gaseous Ta(NtBu)(OH), name: (tert-butylimido)(hydroxo)tantalum | B2GP-PLYP-D3(BJ)//ωB97X-D3(BJ) (remark: not checked against measurements; spin-contaminated) | EA_v 0.56 eV
V2B3 (Cmcm) | RPBE (remark: not checked against measurements) | total Fermi surface area, summed over both spins 29.8 Å⁻² | Fermi velocity averaged over the Fermi surface 4.09 ×10⁵ m/s | DOS at EF 0.428 states/(eV atom)
substitutional Ti at a top-layer Si site of the Si-terminated NiSi₂(111) surface, Ti displaced from the lattice site after relaxation | BEEF-vdW on rescaled rev-vdW-DF2 geometries (remark: the same calculation in rev-vdW-DF2 missed its lab check on pure metals) | substitutional energy of Ti at the Si site (μ_Ti and μ_Si from the pure solids) -0.38 eV | E_seg (vs. equivalent site 4.6 Å deep, negative when this site is preferred) 0.12 eV
beta-Si₃N₄ (P6₃/m), Ir interstitial defect (Irᵢ), lowest formation energy configuration for each q | DD-r2SCAN (remark: not checked against measurements) | lowest principal elastic dipole moment at charge -1 and EF = Ev (positive sign: defect expands the lattice) -5.9 eV | intermediate principal value of the force dipole tensor (elastic dipole, positive for dilation of the crystal) in the -1 charge state, EF at the valence band top 13.4 eV | largest principal value of the elastic dipole tensor in charge state -1 with the Fermi level at the VBM (positive for lattice expansion) 16.7 eV